Computed values

Compound; Symmetry; Theory; 5d-projected local density of states at the Fermi level per eV per lanthanum atom; 4f-projected local density of states at the Fermi level per eV per lanthanum atom; 5d-projected local density of states at the Fermi level per eV per iridium atom; 3p-projected local density of states at the Fermi level per eV per silicon atom
LaIr5Si2; Immm; r2SCAN meta-GGA; 0.37; 0.094; 0.76; 0.21